First-principles data

When rutile SnO2 [P42/mnm] is calculated with HSE12s (remark: doubtful: it includes the strain energy of another functional's geometry), the energy relative to the Fd-3m structure is -272.4 meV/atom.
When α-cristobalite SiO2 [P41212] is calculated with SevenNet-0 (machine-learned potential), the energy relative to the Fd-3m structure is -11.16 meV/atom.
We ran r²SCAN on cubic sodium tantalum oxide (remark: doubtful: it includes the strain energy of another functional's geometry) and found that its energy relative to the Fd-3m structure is -83.91 meV/atom.
We ran r²SCAN on hafnium disulphide (HfS$_{2}$) [Pa$\bar{3}$] (remark: doubtful: it includes the strain energy of another functional's geometry) and found that its energy relative to the Fd-3m structure is 269.8 meV/atom.